Computed values

gaseous SiMe2(OtBu), name: (tert-butoxo)dimethylsilicon by ωB97M-V//ωB97X-D3(BJ) → Si 3p character of the excess-electron orbital in the relaxed anion 51 %, Si 3s character of the excess-electron orbital in the relaxed anion 20 %, C 2p character of the excess-electron orbital in the relaxed anion 8 %, H 1s character of the excess-electron orbital in the relaxed anion 7 %, O 2p character of the excess-electron orbital in the relaxed anion 7 %, contribution from outside the free atoms' occupied shells to the extra electron's orbital in the optimised anion 5 %
β-trisilicon tetranitride, substitutional Ta impurity at the Si site (Ta$_{\mathrm{Si}}$), spin magnetic moments of 1 and 0 μB in charge states -2 and -3, respectively by DD-r2SCAN → transition level ε(2−/3−) measured from the VBM 6.08 eV, transition level ε(2−/3−) measured down from the CBM 0.87 eV
wurtzite ZnO in P63mc, C on O's site, with the pure elements as reservoirs by r2SCAN with HSE06 band edges (remark: not checked against measurements) → formation energy with the Fermi level at midgap 7.42 eV, lowest-formation-energy charge state at midgap 1 e
pair of neutral Cu and Os atoms in vacuum, spin-polarized (unrestricted), lowest state found by scalar-relativistic ωB97M-V (remark: unlike r2SCAN's) → net unpaired electron count at an internuclear distance of 1.5 Å 1
elemental silicon, C at an interstitial site (C$_{\mathrm{i}}$), charge q = 0, n$_{def}$ = 1×10²⁰ cm⁻³ by HSE06 (partly with r2SCAN force constants) + T-matrix and Boltzmann transport (remark: the same calculation in r2SCAN missed its lab check; rough, as its electronic state depends on the k-points; rough, as an atom is too loosely held to be harmonic) → avg. phonon-defect relaxation rate 1/τ$_{def}$ (f = 1 THz) 0.67 ns⁻¹, avg. phonon-defect relaxation rate 1/τ$_{def}$ (f = 1.5 THz) 4.7 ns⁻¹, avg. phonon-defect relaxation rate 1/τ$_{def}$ (f = 2 THz) 28 ns⁻¹, avg. phonon-defect relaxation rate 1/τ$_{def}$ (f = 3 THz) 290 ns⁻¹, avg. phonon-defect relaxation rate 1/τ$_{def}$ (f = 4 THz) 150 ns⁻¹, avg. phonon-defect relaxation rate 1/τ$_{def}$ (f = 6 THz) 110 ns⁻¹
gaseous FeO(OH)2, name: dihydroxooxoiron by ωB97X-D3(BJ) → E$_{ZPE}$ 0.807 eV, lowest harmonic wavenumber ν̃_min 154 1/cm, maximum harmonic wavenumber ν̃_max 3916 1/cm
CCHCC* fragmentation step giving CHC* + C2* on a CoAl(110) slab with an Al/Co mixed termination by harmonic transition-state theory on r2SCAN+rVV10//rev-vdW-DF2 (remark: the same calculation in rev-vdW-DF2 missed its lab check on barriers; the slab's lower magnetic state isn't used) → log₁₀ of the forward rate constant k$_{f}$ (s⁻¹) at 200 °C 1.2, log₁₀ of the forward rate constant k$_{f}$ (s⁻¹) at 300 °C 3.2, log₁₀ of the forward rate constant k$_{f}$ (s⁻¹) at 400 °C 4.5
orthorhombic HfAl in Cmcm, #63, Cl at an interstitial site (Cl$_{\mathrm{i}}$) by RPBE + defect scattering theory (remark: not checked against measurements) → Δρ$_{0}$,avg/c in the dilute limit 28.8 μΩ cm per at.%
L21 Ni$_{2}$TaGa, r2SCAN lattice parameters and atomic positions by LAK + Boltzmann transport with a constant mean free path (remark: the same calculation in r2SCAN missed its lab check; the lattice has imaginary phonons at 295 K in one or more functionals) → ordinary low-field Hall coefficient R$_{H}$ at 295 K (negative for electrons) 2.95 ×10⁻¹⁰ m³/C
amorphous phase of InGaZnO$_{4}$ (270 K/ps quench), In atom (bonded to 5 O; 2.42 Å from the defect) at interstitial H (charge +1; as a hydroxyl; nearest metals In at 2.4 Å, In at 2.6 Å, Zn at 2.8 Å, Zn at 2.8 Å and Ga at 2.8 Å) by LAK on r2SCAN geometries (remark: such values missed their lab check, which had only other elements; a learned potential made the glass) → indium-115 quadrupolar coupling C_Q -250 MHz
reaction 3 Ir(acac)3(g) + 5 SiH4(g) → Ir3Si5(s) + 9/2 CH3CHCH2(g) + 9 CH2CO(g) + 9/2 C2H4(g) + 9/2 CO2(g) + 10 H2(g), acac: acetylacetonate by ωB97M-V with measured sublimation enthalpies and rev-vdW-DF2's formation energy of the solid (remark: this method missed its lab check) → Δ$_{r}$H(298 K) 7.99 eV
N(CH$_{3}$)$_{2}$ loss from AlH(N(CH$_{3}$)$_{2}$)* to give AlH* + N(CH$_{3}$)$_{2}$* on molybdenum (110) by r2SCAN+rVV10//rev-vdW-DF2 (remark: the same calculation in rev-vdW-DF2 missed its lab check; a bond is so stretched that an adsorbate may be little more than its pieces; the barrier may be far too high, as the path may not begin at the reactant's lowest pose) → transition-state energy relative to the adsorbed reactant 0.59 eV
cubic elemental rhodium in Fm$\bar{3}$m, #225, [111] tensile test under a steady hydrostatic tensile preload of 2 GPa, otherwise free to deform, stress and strain zeroed after preloading by r2SCAN meta-GGA (remark: run without spin, though a magnetic state lies lower at the highest stress; past the first instability in r2SCAN) → enthalpy change ΔH at a tensile strain of 10% 152.3 meV per atom, enthalpy change ΔH at a tensile strain of 12.5% 220.6 meV per atom, enthalpy change ΔH at a tensile strain of 15% 293.9 meV per atom, enthalpy change ΔH at a tensile strain of 17.5% 370.1 meV per atom, enthalpy change ΔH at a tensile strain of 20% 447.7 meV per atom, enthalpy change ΔH at a tensile strain of 22.5% 525.1 meV per atom
dissociative ionization of gaseous HfHCl$_{2}$ into HfCl$_{2}$ + H⁺ + 2 e⁻ by electron impact by CCSD(T)//ωB97X-D3(BJ) (remark: not checked against measurements; spin-contaminated) → thermochemical onset at 0 K 16.56 eV
TaN in P-62m, neutral Ta vacancy, rich limits set by the pure elements or spontaneous vacancies, ignoring other compounds by r2SCAN meta-GGA (remark: not checked against measurements) → defect formation energy (Ta-rich) 2.78 eV, defect formation energy (N-rich) 0.08 eV
NiAl(110) (clean surface), reaction [C6H6N]* + Hf(NMe2)4 → NMe2* + [C6H6N]Hf(NMe2)3 (Hf(NMe2)4 = tetrakis(dimethylamido)hafnium) at a full inhibitor layer of aniline (bound by aniline → C6H6N* + ½ H2; 4.3 per nm²), 0.92 nm² supercell, gas pressure 10 Pa by transition-state theory on optB88-vdW//r2SCAN+rVV10 (remark: not checked against measurements; an inhibitor lifts off the surface, over an unknown barrier; from a constrained structure, not a true saddle; its electronic state is in doubt; with estimated vibrations) → decadic logarithm of the rate coefficient in s⁻¹ for reaction out of the adsorbed state at 250 °C -35.9